DFT results

Task: estimate the r²SCAN+rVV10 result for the reaction GeH4(g) → GeH3* + H* (dissociative adsorption) at the two atoms of one dimer (bare Si and bare Si) on 2×1-reconstructed clean Si(001) (2.36 nm² cell).
Answer: d(Ge–Si) at the TS (bond formed) 2.97 Å, d(H–Si) at the TS (bond formed) 1.59 Å, transition-state interatomic distance of the Ge–H bond broken in the reaction 1.82 Å and lower bound on the imaginary mode frequency at the first-order saddle point 202 cm⁻¹